Computed values

diffusion Monte Carlo on cohesion (with LDA's fixed nodes, against r2SCAN) gives Sc(IO3)(SeO4) (P3) a cohesive energy correction ΔE_coh from diffusion quantum Monte Carlo of -0.12 eV atom⁻¹.
r2SCAN gives MnAl2 (P4/nmm) a formation energy from the elements of -0.3 eV atom⁻¹.
B3LYP gives trigonal Ir2WO6 (P321, No. 150) a V/N of 11 A^3/atom.
r2SCAN predicts that orthorhombic BeB4C2N2 (Pnma, No. 62) has a G of 119 GPa and a modulus of elasticity of 290 GPa.
r2SCAN gives the (102) surface of BaHg2(AsO4)2 (P-1) a specific surface energy of 0.4 J/m2.
AFQMC on cohesion (with the RPA's size correction) gives rhombohedral K4CdAsP (R3m, No. 160) an auxiliary-field QMC cohesive energy E_coh of 2.02 eV atom⁻¹ and a ratio of the correlation contribution to the total cohesive energy of 53 %.
r2SCAN+rVV10 gives monoclinic SnIrS4 (P21/m, No. 11) a V/N of 19 A^3/atom.
r2SCAN predicts that the (211) surface of GaGe14As (F-43m) has a specific surface energy of 1.0 J/m2.